r2SCAN+rVV10 predicts that P-3m1 MgCl2(0001) on P-3m1 Er2O2Se(0001) has an interfacial work of separation of 0.389 J m⁻², a d_min (film–substrate) of 3.15 angstrom and a potential step due to the interface dipole of -0.559 eV.
r2SCAN meta-GGA gives NbW9 (P-1) a net spin moment of 0.00 μB/atom.
r2SCAN+rVV10 gives Li2Se(110) deposited on cubic CuI(110) an interfacial work of separation of 0.777 J m⁻², a d_min (film–substrate) of 2.37 angstrom and a potential step due to the interface dipole of -0.680 eV.
r2SCAN+rVV10 with HSE06 band edges gives YAlO3(001) grown on Gd3GaO6(110) (remark: 4f levels left out) a hole barrier from YAlO3 into Gd3GaO6 of -0.117 eV and an electron barrier from Gd3GaO6 into YAlO3 of 1.91 eV.
r2SCAN+rVV10 gives W(110) on Al-ended LiAlO2(101) (γ-LiAlO2 structure) (remark: this method failed a lab check: a work of adhesion's change between two substrates) an interfacial work of separation of 2.18 J m⁻², a work of adhesion W_ad (at most 2γ_metal) of 2.18 J m⁻² and a θ_c of 116 deg.
r2SCAN+rVV10 predicts that CaSe(100) deposited on NiO(100) has an interfacial work of separation of 0.678 J m⁻², a d_min (film–substrate) of 2.74 angstrom and a potential step due to the interface dipole of 0.289 eV.
DFT (PBEsol) predicts that SiTi2 (I4/mcm) (partner: Cu(111), face: (1 1 0)) has a DFT-PBEsol W_adh for the interface with Cu(111) of 3.66 J m⁻² and a wetting ratio with the copper (111) surface calculated using the PBEsol functional of 1.11.
r2SCAN meta-GGA gives PbHfO4 (P2/c) an E_form of -2.36 eV/atom.